Computed values

r²SCAN+rVV10 run on hydroxylated α-cristobalite SiO2(101) (single silanols, 4.9 OH/nm²), band of the Hf-O stretch of O bonded to C and Hf (mixed with the O-C stretch of CH3 bonded to O; 2 modes per cell) at the reacting site before the step O-Hf(OMe)3* + H2S → O-Hf(OMe)2(SH)* + MeOH (earlier: Hf(OMe)4 monomer binds at O-H and loses OMe as MeOH), cell area 1.6 nm² (remark: such values missed their lab check in r2SCAN+rVV10; less sure, as it couples to atoms that were held) finished: intensity-weighted harmonic frequency ΣI_iω_i/ΣI_i = 489 cm^-1, harmonic wavenumber after deuteration (H → D) = 467 cm^-1
rev-vdW-DF2 run on clean Ru(0001), band of the Ni-C stretch of C bonded to Ni and O (one mode per cell) at the reacting site after the step Ni(CO)4 → Ni(CO)3* + CO*, cell area 1.0 nm² (remark: such values missed their lab check in r2SCAN+rVV10; the product may have lower forms) finished: harmonic frequency = 484 cm^-1
PBEsol run on β-Si3N4(0001) functionalized with NH2 at 6.0/nm² and NH at 6.0/nm², band of the scissor of NH2 bonded to Si (one mode per cell) at the reacting site before the step N-H* + SiCl4 → N-SiCl3* + HCl, cell area 1.5 nm² (remark: such values missed their lab check in r2SCAN+rVV10) finished: harmonic frequency = 1442 cm^-1
rev-vdW-DF2 run on hydroxyl-covered (0001) face of alpha-Al2O3 with 15.3 bridged OH groups/nm², band of the antisymmetric deformation of CH3 bonded to C (2 modes per cell) at the reacting site after the step O-SiMe3* + ZnEt2 → O-ZnEt* + SiMe3Et (earlier: SiMe3(NMe2) binds at O-H and loses NMe2 as HNMe2), cell area 1.4 nm² (remark: such values missed their lab check in r2SCAN+rVV10; the product may have lower forms) finished: intensity-weighted harmonic frequency ΣI_iω_i/ΣI_i = 1443 cm^-1
r2SCAN run on cuprite Cu2O, nitrogen-zinc pair (N_O–Zn_Cu), charge 0, C3v symmetry, local vibrational mode: the highest of 2, mainly a stretch of Zn-N (remark: its lab check passed, but had no case like this) finished: harmonic vibrational frequency = 706 cm^-1, harmonic wavenumber after ¹⁴N → ¹⁵N isotopic substitution at the defect N atom = 691 cm^-1
PBEsol at r²SCAN's lattice run on 4H-SiC (P63mc), Mg on Si's site next to Ti on Si's site, 4H polytype, charge -1, C1 symmetry, local vibrational mode: the highest of 4, mostly of atoms other than the defect's Mg, in a phonon gap (remark: its lab check passed, but had no case like this) finished: harmonic vibrational frequency = 687 cm^-1
rev-vdW-DF2 run on Ir(111), with a quarter layer of O in fcc hollows (2×2), band of the bend of CH bonded to two C and Ir (mixed with the C-C stretch of CH bonded to two C and Ir; the 2nd highest in wavenumber of 6 such; one mode per cell) at the reacting site after the step RuCp2 → Ru(C5H5)* + C5H5*, 1.0 nm² cell (remark: such values missed their lab check in r2SCAN+rVV10; the product may have lower forms) finished: harmonic frequency = 1299 cm^-1
rev-vdW-DF2 run on hydroxylated monoclinic HfO2(-111) slab carrying 2.3 bridging and 2.3 terminal OH groups per square nanometer, band of the bend of OH bonded to two Hf (the 3rd highest in wavenumber of 4 such; one mode per cell) at the reacting site after the step (O)2HfCl2* + H2O → (O)2HfCl(OH)* + HCl (earlier: HfCl4 binds at O-H and loses Cl as HCl, then the grafted group loses Cl as HCl to another O-H), cell area 1.3 nm² (remark: such values missed their lab check in r2SCAN+rVV10; the product may have lower forms) finished: harmonic frequency = 766 cm^-1